DFT results

Task: estimate the optB88-vdW result for a 2D slab of HfSiTe.
Answer: calculated band gap 0.00 eV

Task: estimate the HSE03 result for trigonal In5AlN5P (space group P3m1, No. 156) (remark: doubtful: the step to a band edge, which was taken from another method's bands, may not hold here).
Answer: calculated band gap 0.00 eV

Q: What does LDA give for orthorhombic MnNbS4 (space group Amm2, No. 38) ((100) plane strained biaxially by +2.4%)?
A: The calculated band gap is 0.00 eV.

Task: estimate the rev-vdW-DF2 result for anti-CdI2-type Ti2O ((0001) plane strained biaxially by +1.5%).
Answer: calculated band gap 0.00 eV

Q: What does r2SCAN give for monoclinic TiPtS2Se2 (space group C2/m, No. 12) (remark: doubtful: the gap is so narrow that the bands may be crossed or inverted)?
A: The calculated band gap is 0.11 eV.

Task: estimate the BLYP result for monoclinic Ru3IrO8 (space group C2/m, No. 12) ((001) plane strained biaxially by -0.75%).
Answer: calculated band gap 0.00 eV

Task: estimate the HSE06@PBE result for Mg2CdZnO4 (space group P4/mmm) (-1% biaxial strain in the (100) plane).
Answer: calculated band gap 1.57 eV

Task: estimate the HSE06 result for cassiterite (SnO2).
Answer: calculated band gap 2.43 eV
Experimentally, it has a band gap of 3.47 eV (298 K).

Q: What does HSE06@PBE give for Ca4PSbO (space group Cmcm) (Amm2 order with 78% unlike pairs)?
A: The calculated band gap is 1.92 eV.

Task: estimate the PBEsol result for cubic Hg4Se3S (space group P-43m, No. 215) ((001) in-plane biaxial strain of +2.4%, no out-of-plane cell relaxation).
Answer: calculated band gap 0.00 eV

Task: estimate the HSE06+D3(BJ)-ATM result for Hf3TiO8 (space group I-42m).
Answer: calculated band gap 5.10 eV

Task: estimate the r²SCAN+rVV10 result for Sn3SiC2 (space group P3m1).
Answer: calculated band gap 0.00 eV